When the yttrium manganese sulfide Y2MnS4 (space group Fd-3m) (under uniaxial strain of +1% in the [001] direction) is calculated with PBEsol, the atomic volume is 23.4 Å3/atom.